First-principles data

| Crystal | Space group | Functional | Surface energy σ [J/m²] |
|---|---|---|---|
| Sc$_3$Ge$_7$ (010) surface | #65 | r2SCAN | 0.82 |
| Zr$_3$NbCo$_8$ (0001) surface | #160 | r2SCAN | 2.43 |
| TmIrSn (30$\bar{3}$2) surface | #189 | r2SCAN | 1.35 |
| orthorhombic PtGe (011) surface | - | r2SCAN | 0.96 |